Simulation summary

[ωB97M-V//ωB97X-D3(BJ)] product complex that precedes separation into W(OH)F5 and SiF(OSiH3)3 in the vapor-phase WF6 + Si(OH)(OSiH3)3 reaction, singlet; second reactant: a molecular model of a lone silanol; surface modeled: silica (remark: not checked against measurements): enthalpy relative to the separated reactants at 298 K = -66.1 kJ mol⁻¹
[r²SCAN-D4//ωB97X-D3(BJ)] reactant complex for gas-phase oxidative addition of H2O to MoBr4 to give MoH(OH)Br4, in the S = 1 spin state (remark: not checked against measurements): enthalpy relative to the separated reactants at 298 K = -53.7 kJ mol⁻¹
[ωB97M-V//ωB97X-D3(BJ)] product-side complex on the gas-phase ligand-exchange pathway from RhF6 + In(CH3)3 to Rh(CH3)F5 + In(CH3)2F, S = 3/2 (remark: not checked against measurements): enthalpy relative to the separated reactants at 298 K = -519.6 kJ mol⁻¹
[PW6B95-D3(BJ)//ωB97X-D3(BJ)] prereactive complex in the gas-phase abstraction reaction of VCl4 with SiCl3 forming VCl3 and SiCl4, in the S = 1 spin state (remark: not checked against measurements): enthalpy relative to the separated reactants at 298 K = -13.8 kJ mol⁻¹
[PW6B95-D3(BJ)//ωB97X-D3(BJ)] intermediate of the gas-phase ligand exchange WCl6 + Al(N(CH3)2)3 → W(N(CH3)2)Cl5 + Al(N(CH3)2)2Cl, spin multiplicity 1, containing both the breaking and the forming bonds (remark: not checked against measurements; a run didn't converge): enthalpy relative to the separated reactants at 298 K = -55.8 kJ mol⁻¹
[PW6B95-D3(BJ)//ωB97X-D3(BJ)] reactant complex of the gas-phase ligand exchange Co(tmeda)Cl2 + Al(C2H5)3 → Co(tmeda)(C2H5)Cl + Al(C2H5)2Cl, quartet; tmeda: tetramethylethylenediamine (remark: not checked against measurements): enthalpy relative to the separated reactants at 298 K = -84.0 kJ mol⁻¹
[PW6B95-D3(BJ)//ωB97X-D3(BJ)] reactant complex for gas-phase oxidative addition of PH3 to RhCl3 to give RhH(PH2)Cl3, in the singlet electronic state (remark: not checked against measurements; a ground state's spin is unsure): enthalpy relative to the separated reactants at 298 K = -179.3 kJ mol⁻¹
[PW6B95-D3(BJ)//ωB97X-D3(BJ)] the product complex of the gas-phase ligand exchange Mo((CH3)3CN)2Cl2 + Al(CH3)3 → Mo((CH3)3CN)2(CH3)Cl + Al(CH3)2Cl, singlet (remark: not checked against measurements): enthalpy relative to the separated reactants at 298 K = -152.1 kJ mol⁻¹
[r²SCAN-D4//ωB97X-D3(BJ)] reactant complex of the gas-phase abstraction Cu(iPr-amd) + NH2 → Cu(CH3CH(CH3)NC(CH2)NCH(CH3)CH3) + NH3, doublet; iPr-amd: N,N'-diisopropylacetamidinate (remark: not checked against measurements): enthalpy relative to the separated reactants at 298 K = -271.2 kJ mol⁻¹
[r²SCAN-D4//ωB97X-D3(BJ)] intermediate in the gas-phase exchange of ligands between Rh(CH2CHCH2)(CO)2 and GeH4 to give RhH(CO)2 and GeH3CH2CHCH2, singlet spin state, its reacting bonds limited to the old rhodium–carbon and the new rhodium–hydrogen (remark: not checked against measurements): enthalpy relative to the separated reactants at 298 K = -25.3 kJ mol⁻¹
[ωB97M-V//ωB97X-D3(BJ)] an intermediate of the gas-phase ligand exchange Ti(CH3)3Br + Al(CH3)3 → Ti(CH3)4 + Al(CH3)2Br, singlet, with both the old and the new bonds, off the path (remark: not checked against measurements): enthalpy relative to the separated reactants at 298 K = -29.0 kJ mol⁻¹
[PBE0-D3(BJ)//ωB97X-D3(BJ)] initial complex formed between SiH2I2 and SiHCl in the gas phase en route to the insertion product SiH2ISiHClI, in the singlet electronic state (remark: not checked against measurements): enthalpy relative to the separated reactants at 298 K = -46.6 kJ mol⁻¹
[ωB97M-V//ωB97X-D3(BJ)] the reactant complex of the gas-phase protolysis Rh(MeCp)(chd) + HCOOH → Rh(HCOO)(chd) + MeCpH, singlet; MeCpH: 1-methylcyclopentadiene, chd: 1,3-cyclohexadiene (remark: not checked against measurements): enthalpy relative to the separated reactants at 298 K = -28.9 kJ mol⁻¹
[ωB97M-V//ωB97X-D3(BJ)] reactant complex of the gas-phase ligand exchange Sc(Me-amd)Cp2 + AlCl3 → Sc(Me-amd)CpCl + AlCpCl2, singlet; Me-amd: N,N'-dimethylacetamidinate (remark: not checked against measurements): enthalpy relative to the separated reactants at 298 K = -181.9 kJ mol⁻¹
[PBE0-D3(BJ)//ωB97X-D3(BJ)] intermediate of the gas-phase ligand exchange Sc(Me-amd)3 + AlH3 → ScH(Me-amd)2 + AlH2(Me-amd), singlet, with both the old and the new bonds; Me-amd: N,N'-dimethylacetamidinate (remark: not checked against measurements): enthalpy relative to the separated reactants at 298 K = -166.1 kJ mol⁻¹
[ωB97M-V//ωB97X-D3(BJ)] reactant complex of the gas-phase abstraction Pt(acac)2 + Cl → Pt(CH3C(O)CHC(CH2)O)(acac) + HCl, doublet; acac: acetylacetonate (remark: not checked against measurements): enthalpy relative to the separated reactants at 298 K = -123.9 kJ mol⁻¹
[PBE0-D3(BJ)//ωB97X-D3(BJ)] reactant-side complex (gas-phase protolysis, AlH(CH3)2 + CH3SH → Al(CH3S)(CH3)2 + H2), in the singlet electronic state (remark: not checked against measurements): enthalpy relative to the separated reactants at 298 K = -66.8 kJ mol⁻¹
[r²SCAN-D4//ωB97X-D3(BJ)] product complex of the gas-phase abstraction Pt(MeCp)(CH3)3 + O → Pt(MeCp)(CH2)(CH3)2 + OH, in the S = 1 spin state (remark: not checked against measurements): enthalpy relative to the separated reactants at 298 K = -73.2 kJ mol⁻¹
[PW6B95-D3(BJ)//ωB97X-D3(BJ)] product-side complex on the gas-phase ligand-exchange pathway from SnCl2 + Al(C2H5)3 to Sn(C2H5)Cl + Al(C2H5)2Cl, in the singlet electronic state (remark: not checked against measurements): enthalpy relative to the separated reactants at 298 K = -149.2 kJ mol⁻¹
[r²SCAN-D4//ωB97X-D3(BJ)] product complex of the gas-phase silylation Ir(EtCp)(CO)2 + SiH4 → Ir(SiH3)(CO)2 + EtCpH, singlet; EtCpH: 1-ethylcyclopentadiene (remark: not checked against measurements): enthalpy relative to the separated reactants at 298 K = -25.8 kJ mol⁻¹
[PBE0-D3(BJ)//ωB97X-D3(BJ)] the product complex of the gas-phase silylation MoH2(EtCp)2 + SiH4 → MoH2(EtCp)(SiH3) + EtCpH, singlet; EtCpH: 1-ethylcyclopentadiene (remark: not checked against measurements): enthalpy relative to the separated reactants at 298 K = -12.0 kJ mol⁻¹
[r²SCAN-D4//ωB97X-D3(BJ)] an intermediate of the gas-phase ligand exchange Ni(CH2CHCH2)Cp + BCl3 → NiCpCl + BCl2CH2CHCH2, singlet, with both the old and the new bonds (remark: not checked against measurements): enthalpy relative to the separated reactants at 298 K = -59.2 kJ mol⁻¹
[PBE0-D3(BJ)//ωB97X-D3(BJ)] the reactant complex of the gas-phase oxidative addition Mo(C6H6)(CO)2 + CH3CH2I → Mo(C2H5)(C6H6)I(CO)2, singlet (remark: not checked against measurements): enthalpy relative to the separated reactants at 298 K = -113.1 kJ mol⁻¹
[PBE0-D3(BJ)//ωB97X-D3(BJ)] initial complex formed between MoI4 and SiCl2 in the gas phase en route to the insertion product Mo(SiCl2I)I3, in the S = 1 spin state (remark: not checked against measurements): enthalpy relative to the separated reactants at 298 K = -35.1 kJ mol⁻¹
[ωB97M-V//ωB97X-D3(BJ)] pre-reaction complex of the gas-phase oxidative addition Rh(Me-amd)(CO) + SiH2Cl2 → RhH(Me-amd)(SiHCl2)(CO), singlet; Me-amd: N,N'-dimethylacetamidinate (remark: not checked against measurements): enthalpy relative to the separated reactants at 298 K = -87.9 kJ mol⁻¹
[PBE0-D3(BJ)//ωB97X-D3(BJ)] intermediate in the gas-phase exchange of ligands between WHCl5 and BH3 to give WH2Cl4 and BH2Cl, spin multiplicity 1, containing both the breaking and the forming bonds (remark: not checked against measurements): enthalpy relative to the separated reactants at 298 K = -141.0 kJ mol⁻¹
[r²SCAN-D4//ωB97X-D3(BJ)] the reactant complex of the gas-phase protolysis MoH2(EtCp)2 + HCl → MoH(EtCp)2Cl + H2, singlet (remark: not checked against measurements): enthalpy relative to the separated reactants at 298 K = -39.8 kJ mol⁻¹
[PBE0-D3(BJ)//ωB97X-D3(BJ)] reactant-side complex (gas-phase protolysis, MoOCl3 + H2O2 → MoO(OOH)Cl2 + HCl), multiplicity: doublet (remark: not checked against measurements): enthalpy relative to the separated reactants at 298 K = -80.8 kJ mol⁻¹
[PW6B95-D3(BJ)//ωB97X-D3(BJ)] the product complex of the gas-phase protolysis Nb((CH3)3CN)(N(CH3)2)3 + HI → Nb((CH3)3CN)(N(CH3)2)2I + HN(CH3)2, singlet (remark: not checked against measurements): enthalpy relative to the separated reactants at 298 K = -158.5 kJ mol⁻¹
[PBE0-D3(BJ)//ωB97X-D3(BJ)] reactant complex of the gas-phase abstraction Cu(P(CH3)3)(acac) + H → Cu(P(CH2)(CH3)2)(acac) + H2, doublet; acac: acetylacetonate (remark: not checked against measurements): enthalpy relative to the separated reactants at 298 K = -97.2 kJ mol⁻¹
[PBE0-D3(BJ)//ωB97X-D3(BJ)] reactant complex for oxidative addition of PH3 to Rh(acac)(CO) in the gas phase, giving RhH(acac)(PH2)(CO), singlet; acac: acetylacetonate (remark: not checked against measurements): enthalpy relative to the separated reactants at 298 K = -196.0 kJ mol⁻¹
[r²SCAN-D4//ωB97X-D3(BJ)] the reactant complex of the gas-phase oxidative addition PtCl2(CO) + PH3 → PtH(PH2)Cl2(CO), singlet (remark: not checked against measurements): enthalpy relative to the separated reactants at 298 K = -198.6 kJ mol⁻¹